Task: estimate the PBEsol result for Ir₅TiP in P4/mmm (in the unit cell of TiPt₅P).
Answer: near-Fermi-level density of states (DOS, window half-width ≈ 0.2 eV) 0.576 states/eV per atom

Task: estimate the MS2 result for Sc2RuIn in P4/mmm (at 6 GPa).
Answer: near-Fermi-level density of states (DOS, window half-width ≈ 0.2 eV) 0.343 states/eV per atom and mean Fermi speed 5.744 10⁵ m/s

Q: What does HSE06 give for CuIrTi in Cmcm?
A: The near-Fermi-level density of states (DOS, window half-width ≈ 0.2 eV) is 0.517 states/eV per atom.

Q: What does PBEsol give for Au₂InSb in R3̄m (+1.6% uniaxial strain parallel to [11̄00])?
A: The near-Fermi-level density of states (DOS, window half-width ≈ 0.2 eV) is 0.436 states/eV per atom, the mean Fermi speed is 11.04 10⁵ m/s, the energy difference ΔE with respect to the unstrained lattice is 0.569 meV atom⁻¹ and the axial stress under uniaxial loading (tensile positive) is 0.437 GPa.

Q: What does LAK give for Mo₃S₂Se₄ in P3̄m1?
A: The near-Fermi-level density of states (DOS, window half-width ≈ 0.2 eV) is 0.370 states/eV per atom.

Q: What does PBEsol give for ZnNaCs₂F₆ in Fm3̄m (at 8 GPa) (remark: doubtful: the average over energy may be far from the value at the Fermi level itself, and can even change the other way)?
A: The near-Fermi-level density of states (DOS, window half-width ≈ 0.2 eV) is 1.070 states/eV per atom.

Q: What does PBEsol give for LuSrO₄ in Cm (remark: doubtful: a missing or small moment may come from starting with too little spin, or none)?
A: The near-Fermi-level density of states (DOS, window half-width ≈ 0.2 eV) is 1.000 states/eV per atom.

Task: estimate the SG4 result for TaNb2Co2Mo in Cmmm.
Answer: near-Fermi-level density of states (DOS, window half-width ≈ 0.2 eV) 0.911 states/eV per atom, modulus of rigidity (Hill average) 69.82 GPa, Hill-averaged Young's modulus 190.1 GPa, Poisson's ratio (Hill) 0.361, speed of sound (longitudinal, polycrystalline) 5.406 km/s and transverse wave speed cT in a polycrystalline solid 2.519 km/s

Q: What does PBEsol give for Si₄CGe₃ in P4̄m2?
A: The near-Fermi-level density of states (DOS, window half-width ≈ 0.2 eV) is 0.086 states/eV per atom.

Task: estimate the r2SCAN result for Sb4AlNAs4 in I-4 (-0.5% uniaxial strain along [110]).
Answer: near-Fermi-level density of states (DOS, window half-width ≈ 0.2 eV) 0.073 states/eV per atom, energy difference ΔE with respect to the unstrained lattice 0.078 meV atom⁻¹ and axial stress under uniaxial loading (tensile positive) -0.192 GPa

Task: estimate the HSE06 result for Al₄CuMg in C2/m (in the unit cell of MgAgAl₄).
Answer: near-Fermi-level density of states (DOS, window half-width ≈ 0.2 eV) 0.296 states/eV per atom

Q: What does optB88-vdW give for VMoN2 in Pnnm (on the lattice of NbMoN2)?
A: The near-Fermi-level density of states (DOS, window half-width ≈ 0.2 eV) is 0.564 states/eV per atom.

Q: What does r2SCAN+SOC give for InPt₂TiCa in I4̄m2?
A: The near-Fermi-level density of states (DOS, window half-width ≈ 0.2 eV) is 0.850 states/eV per atom.

Task: estimate the PBEsol result for Pb₂PtRhTi₂ in P6̄m2.
Answer: near-Fermi-level density of states (DOS, window half-width ≈ 0.2 eV) 0.760 states/eV per atom

Task: estimate the LDA result for AlSc₃N in Cmmm.
Answer: near-Fermi-level density of states (DOS, window half-width ≈ 0.2 eV) 0.540 states/eV per atom

Task: estimate the MS2 result for AgRhMoW in Pmmm.
Answer: near-Fermi-level density of states (DOS, window half-width ≈ 0.2 eV) 0.895 states/eV per atom and mean Fermi speed 3.429 10⁵ m/s

Task: estimate the OFR2 result for Ti2Ta3 in C2/m.
Answer: near-Fermi-level density of states (DOS, window half-width ≈ 0.2 eV) 1.568 states/eV per atom

Q: What does WC give for Mn₂ScSi₂ in I4/mmm?
A: The near-Fermi-level density of states (DOS, window half-width ≈ 0.2 eV) is 0.570 states/eV per atom, the DOS spin polarization near EF is 13.18 % and the largest local magnetic moment (spin contribution) is 1.730 μ_B.

Q: What does PBEsol give for ZrTiSi in I4/mmm (+2.4% biaxial strain in the (001) plane)?
A: The near-Fermi-level density of states (DOS, window half-width ≈ 0.2 eV) is 1.037 states/eV per atom, the energy difference ΔE with respect to the unstrained lattice is 16.83 meV atom⁻¹ and the direction-averaged in-plane stress σip (positive for tension) is 6.175 GPa.

Task: estimate the optB88-vdW result for CdZnAg₂ in I4̄m2.
Answer: near-Fermi-level density of states (DOS, window half-width ≈ 0.2 eV) 0.244 states/eV per atom and mean Fermi speed 12.85 10⁵ m/s

Q: What does SOGGA give for Zn₂AuAgZr₂ in P6̄m2?
A: The near-Fermi-level density of states (DOS, window half-width ≈ 0.2 eV) is 0.526 states/eV per atom, the modulus of rigidity (Hill average) is 57.53 GPa, the Hill-averaged Young's modulus is 150.5 GPa, the c11 is 257.6 GPa, the c12 is 94.26 GPa and the c13 is 77.51 GPa.

Q: What does LDA give for BaCaMg in I4mm (on the lattice of BaCaZn)?
A: The near-Fermi-level density of states (DOS, window half-width ≈ 0.2 eV) is 1.087 states/eV per atom and the mean Fermi speed is 3.202 10⁵ m/s.

Q: What does LDA give for Cr₃B₄ in Immm?
A: The near-Fermi-level density of states (DOS, window half-width ≈ 0.2 eV) is 0.665 states/eV per atom.

Q: What does PBEsol give for MoCr2Al in Fm-3m?
A: The near-Fermi-level density of states (DOS, window half-width ≈ 0.2 eV) is 0.483 states/eV per atom, the mean Fermi speed is 2.151 10⁵ m/s, the DOS spin polarization near EF is -9.06 %, the modulus of rigidity (Hill average) is 101.2 GPa, the Hill-averaged Young's modulus is 259.6 GPa and the c11 is 308.9 GPa.